Calculated properties

Q: What does r²SCAN give for the (101) surface of Rb2BiMoO4(PO4) (space group Ibca) (ending in half a plane of O over O, half a plane of O and Rb, from the bulk band edges)?
A: The electron affinity χ is 2.83 eV.